According to ωB97M-V//ωB97X-D3(BJ), the gas-phase dissociation ZrF(NMe2)⁺ → ZrF + NMe2⁺ (remark: not checked against measurements; a ground state's spin is unsure; the ion is taken intact, though it has a lower isomer) has a dissociation energy at 0 K of 6.49 eV.
At the DFT (r2SCAN) level, O diffusion along the coincidence interface of Rh(111) with Ta-terminated WC-type TaN(0001) (surface cell ratio 16:13, misorientation 13.9°, ε1 = 1.5% and ε2 = 1.5% in TaN) (remark: this method missed its lab check; an idealized interface) shows a migration barrier of the interstitial O (along [-101]) of 2.50 eV and a migration barrier of the interstitial O (along [1-21]) of 2.50 eV.
At the ωB97X-D3(BJ) level, gaseous SnF(NH2)3⁺ (doublet, cation of: triamidofluorotin) shows a zero-point energy of 2.097 eV.
According to DFT (PBEsol), Zn at the Cu(111)/TiN(111) coincidence interface with N-terminated TiN (1 solute per 0.66 nm², 4:3 surface unit cell match, twist angle 30°, TiN strain -2.4% and -2.4%) (remark: the same calculation in r2SCAN missed its lab check; an idealized interface, with no sites tried inside the TiN) has a Rice-Wang change in the work of separation per solute atom (negative if embrittling) (solute on the Cu fracture surface) of -0.24 eV.
According to r2SCAN+rVV10, the reaction N-H* + SiH4 → N-SiH3* + H2 on amorphous Si3N4 surface with 4.3 NH2 nm⁻² and 4.3 NH nm⁻² (1.16 nm² periodic slab model) (remark: its edge-sharing tetrahedra may be unusually reactive; one patch of a glass that a learned potential made; the slab has a lower form) has a length of the new Si-N bond in the product of 1.72 Å and a length of the new H-N bond in the product of 1.01 Å.
According to DFT (r2SCAN), a Zn atom (bonded to 4 O; 2.86 Å from the defect) at an O vacancy holding two H (charge 0; as two H on metals; the missing O was bonded to 4 In and 1 Zn; nearest metals Zn at 1.7 Å, In at 2.4 Å, In at 2.6 Å, In at 2.7 Å and In at 2.7 Å) in amorphous In-Zn oxide (In:Zn = 5:1) (remark: not checked against measurements; a learned potential made the glass; with the core hole its sign may differ) has an initial-state Zn 1s binding-energy shift (relative to its element's mean in the defect-free film) of 0.24 eV and an initial-state Zn 1s binding-energy shift (relative to the same atom without the defect) of 0.06 eV.
According to RPBE//r2SCAN+rVV10, the reaction Mn* + 2 Cl* → Mn vacancy + MnCl2(g) at a top Mn atom (originally bonded to 5 Cl) on MnCl2(10-14) slab (in-plane supercell area: 1.58 nm2) (remark: not checked against measurements) has a desorption energy of the etch product of 1.07 eV.
According to a collision-limit estimate on ωB97M-V//PBE0-D3(BJ), the gas-phase reaction [Ga(SiH3)3]2 → 2 Ga(SiH3)3 (remark: not checked against measurements) has a log10 of an upper bound on the high-pressure rate constant in s⁻¹ (200 °C) of 11.6.
According to LAK on r2SCAN geometries, an In atom (bonded to 5 O at 2.04 to 2.18 Å) in a-InGaZnO (In:Ga:Zn = 3:1:2) (undefected host, quenched structure no. 5) (remark: such values missed their lab check, which had only other elements; a learned potential made the glass) has a quadrupole coupling C_Q of ¹¹⁵In of -186 MHz.
At the HSE06 ΔSCF on r2SCAN+rVV10 geometries level, a surface Zn atom (bonded to 3 O, and to Cl of the adsorbate; 1.6 Å below the adsorbate-free surface's top heavy atom) beside intact adsorbed AlMe2Cl on bare amorphous InGaZnO4 (coverage 0.86 per nm²) (remark: its lab check passed, but had no case like this; one small patch, and a learned potential made the glass; its calibration, in a metal, may not carry over; at best metastable, as a reacted form is lower) shows a core-level Zn 2p3/2 binding energy (from the vacuum level of the adsorbate-free surface, calibrated to one measured line) of 1027.65 eV.
According to r2SCAN+rVV10 with HSE06 band edges + a polaron self-interaction correction, substitutional zirconium on the cadmium site in cadmoselite (cadmium(II) selenide) (growth conditions chosen to minimise the dopant's formation energy, chemical potentials of -1.84 eV (Zr) and 0 eV (Cd) referenced to the elements) (remark: not checked against measurements) has a formation energy with Fermi level at valence band top (charge +1) of 0.21 eV.
At the DFT (r2SCAN) level, the intrinsic stacking fault on (1 1 1) with displacement vector 1/6[1 1 -2] in fcc Al (remark: not checked against measurements) shows a stacking fault energy of 0.150 J/m².
According to HSE06 on r2SCAN geometries, heavily gallium-doped 3C-SiC (F-43m) with 1.56% silicon-site substitution (7.6×10²⁰ cm⁻³) (regularly spaced neutral dopants, constrained to the pristine r2SCAN cell, no SO coupling) (remark: not checked against measurements; its carriers are neither clearly free nor bound) has a shift of the conduction band edge on doping (aligned at the host's cores) of 0.054 eV, a spectral weight kept by the conduction band edge of 99 % and a share of the conduction band edge on Ga of 1.0 %.
At the rev-vdW-DF2 level, Al–O bond cleavage in adsorbed AlO on Mo(110), leaving Al* and O* (remark: this method puts whole depositions too far uphill) shows a reaction energy (each species adsorbed separately) of -0.28 eV.
At the B2GP-PLYP-D3(BJ)//ωB97X-D3(BJ) level, the gas-phase EI fragmentation pathway MoCl5(NH2) + e⁻ → MoCl4(NH2) + Cl⁺ + 2e⁻ (remark: not checked against measurements) shows a thermochemical threshold energy at 0 K of 14.34 eV.
At the r2SCAN+rVV10 on rescaled rev-vdW-DF2 geometries level, F_Si in NiSi(111) (Ni/Si-terminated, site depth 0.3 Å) (lattice constants ordered b < a < c, fluorine displaced from the site upon relaxation) (remark: the same calculation in rev-vdW-DF2 missed its lab check on pure metals; metastable, as the impurity lies lower away from the site) shows a substitution energy (F taken from gaseous HF minus ½ H2, Si returned to solid Si) of 0.85 eV and a segregation energy (from the like site 4.9 Å deep, negative if this site is favored) of -1.81 eV.
At the PBEsol at r2SCAN's lattice level, an oxygen–hydrogen defect pair (O_{F}–H_{i}) in alpha-calcium difluoride (charge 0, C3v symmetry, local vibrational mode: the highest of 2, mainly a stretch of O-H) shows a harmonic wavenumber of 3621 cm-1.
According to transition-state theory on r2SCAN-D4//PBE0-D3(BJ), the gas-phase reaction Si(vinyl)F3 → SiHF3 + C2H2 (remark: not checked against measurements) has a log10 of the high-pressure rate constant in s⁻¹ (200 °C) of -27.6, a log10 of the high-pressure rate constant in s⁻¹ (300 °C) of -20.4 and a log10 of the high-pressure rate constant in s⁻¹ (400 °C) of -15.4.
At the ωB97M-V/SMD//B3LYP-D4 level, the fourth transition state in the aqueous cleavage of the Hf-O bond of Hf(OH)2F-OHf(OH)3 (a cluster model of HfO2) by H2O2 (keeping its O-O bond) (3 further explicit waters, etchant at 1 mol/L, a path on which the metal first binds the new group; at this point: Hf-O forms and H transfer) shows a Hf-O Wiberg bond order (bond to the leaving group) of 0.27, an intrinsic atomic orbital charge on the central Hf of 1.81 e, an intrinsic atomic orbital charge on the leaving O of -0.68 e and a Hf-O Wiberg bond order (forming bond) of 0.41.
At the r2SCAN+rVV10 level, a Cl atom (in Cl2W; bonded to W) of reacted WCl5 (split into Cl2W (on Co and Si), 2 × Cl (on Si) and Cl (on Co and Si)) on bare CoSi2(111), ending in a Si-Co-Si trilayer (coverage 0.91 per nm²) (remark: other products may be lower) shows a bond length Cl-W of 2.28 Å and a height above the adsorbate-free surface's top heavy atom of 3.1 Å.
At the PBE0-D3(BJ)//ωB97X-D3(BJ) level, the dipolar dissociation (DD) channel e⁻ + Mn(OAc)2 → [OAc]⁻ + [Mn(OAc)]⁺ + e⁻ (gas phase) (remark: not checked against measurements) shows a thermochemical threshold energy at 0 K of 8.64 eV.
According to RPBE//rev-vdW-DF2, the reaction I2* → 2 I* on Si-terminated NiSi2(111) (remark: not checked against measurements) has a reaction energy (each species adsorbed separately) of -1.69 eV.
At the HSE06-D3(BJ)//r2SCAN+rVV10 level, MoOF4 adsorbed on a full inhibitor layer of bis(dimethylamino)dimethylsilane (bound by SiMe2(NMe2)2 + H* → SiC4H12N* + C2H7N; 2.1 per nm²) on amorphous SiO2 with 4.1 OH per nm² (1.45 nm² cell) (remark: not checked against measurements; one patch of a glass that a learned potential made; the slab has a lower form) shows a molecular adsorption energy (negative if bound) of -0.97 eV.
According to r2SCAN-D4//ωB97X-D3(BJ), gaseous TaCl2 (name: tantalum dichloride) (remark: the doublet is spin-contaminated, so the true gap may differ much; a ground state's spin is unsure) has an electronic energy of the doublet relative to the quartet of 0.16 eV.
At the DFT (LDA) level, SrTiO3 perovskite with 1 W on Ti sites and 1 strontium vacancy per 4 f.u. (space group P1, fully optimized lattice, most stable atomic arrangement found) (remark: not checked against measurements) shows a calculated band gap of 1.1 eV.
According to r2SCAN-D4//ωB97X-D3(BJ), the gas-phase dissociation ZrS → Zr + S (remark: not checked against measurements; a ground state's spin is unsure; an atom's spin-orbit lowering may be too small) has a bond dissociation energy at 0 K of 5.86 eV.
At the r2SCAN on PBEsol geometries level, randomly placed Al atoms on Ti sites in Ti (P63/mmc) (6.2 per 100 lattice sites) shows a rough share of the projected density of states at the Fermi level (on Ti) of 100 % and a rough share of the projected density of states at the Fermi level (on Al) of 0.0 %.
At the rev-vdW-DF2//r2SCAN+rVV10 level, tricarbonyl(trimethylenemethane)ruthenium adsorbed on a full inhibitor layer of methanethiol (bound by MeSH → CH3S* + ½ H2; 6.2 per nm²) on bare TiN(100) (1.78 nm² cell) (remark: not checked against measurements) shows a molecular adsorption energy (negative if bound) of -0.39 eV.
At the a collision-limit estimate on r2SCAN-D4//PBE0-D3(BJ) level, the gas-phase reaction [Ba(OMe)2]2 → 2 Ba(OMe)2 (remark: not checked against measurements) shows a log10 of an upper bound on the high-pressure rate constant in s⁻¹ (200 °C) of -1.2, a log10 of an upper bound on the high-pressure rate constant in s⁻¹ (300 °C) of 2.6 and a log10 of an upper bound on the high-pressure rate constant in s⁻¹ (400 °C) of 5.2.
At the PBEsol on r2SCAN+rVV10 geometries level, oxygen-deficient Ga-doped rutile TiO2 (2 Ti-site Ga and 1 O vacancy in 8 f.u.) (epitaxial (110) film at a biaxial strain of 0%, most stable of the arrangements tested, Cm phase, in the ideal rutile frame with a ≤ b) (remark: not checked against measurements; for one orientation of the dopants) shows a mean Born effective charge of Ga along a of 3.22 e, a mean Born effective charge of Ga along b of 3.22 e, a mean Born effective charge of Ga along c of 3.99 e, a mean Born effective charge of Ti along a of 5.80 e, a mean Born effective charge of Ti along b of 5.80 e and a mean Born effective charge of Ti along c of 6.64 e.
According to RPBE on rescaled r2SCAN geometries, O trapped at a vacancy in Au (Fm-3m) (O next to 3 Au, including the vacancy's formation, O taken from H2O with release of H2) (remark: not checked against measurements) has a solution energy (without zero-point energy) of 3.78 eV and a solution energy (with zero-point energy from r2SCAN) of 3.54 eV.
At the r2SCAN on r2SCAN+rVV10 geometries level, one triplet O2 molecule in amorphous SiBCN network in which 8% of the atoms are hydrogen (simulation cell Si28B24N54C8H10) (at the bottleneck of one simulation cell, in a ring of 7 Si, 4 B and 11 N atoms, centered 1.86 Å from the nearest atom of the unperturbed glass, shortest contact O–H 2.14 Å) (remark: not checked against measurements; the glass is a bond-switching model; the search can miss sites where the gas takes an electron or reacts; for the intact gas, which may also react with the glass; counted from a lower form of the glass) shows a barrier to diffusion (highest point of the easiest path through the glass, relative to the lowest site) of 1.08 eV.